We ran r2SCAN, with the LDA for the positron on silver subfluoride (Ag₂F) (space group P-3m1, no. 164) and found that its perfect-crystal positron annihilation lifetime is 135 ps.
We ran r2SCAN, with the LDA for the positron on cubic vanadium oxide (V₈O₇) (space group Fm-3m, no. 225) and found that its perfect-crystal positron annihilation lifetime is 113 ps.
When cubic copper ruthenium oxide (Cu₃Ru₄O₁₂) (space group Im-3, no. 204) (vacancy: Cu) is calculated with r2SCAN, with the LDA for the positron, the perfect-crystal positron annihilation lifetime is 189 ps.
We ran r2SCAN, with the LDA for the positron on monoclinic Na₂Pd₃Pt₃GeSi₃ (space group Cm, no. 8) and found that its perfect-crystal positron annihilation lifetime is 183 ps.
When LiNiAlBr6 (space group R3) is calculated with r2SCAN, with the LDA for the positron, the perfect-crystal positron annihilation lifetime is 280 ps.
When orthorhombic tantalum tungsten cobalt boride (TaW₂CoB₃) (space group Cmcm, no. 63) is calculated with r2SCAN, with the LDA for the positron, the perfect-crystal positron annihilation lifetime is 91 ps.
When orthorhombic barium bismuth titanate (space group Cmc2₁, no. 36) is calculated with two-component LDA, the perfect-crystal positron annihilation lifetime is 175 ps.
We ran r2SCAN, with the LDA for the positron on PtGe2 (space group Fm-3m) and found that its perfect-crystal positron annihilation lifetime is 190 ps.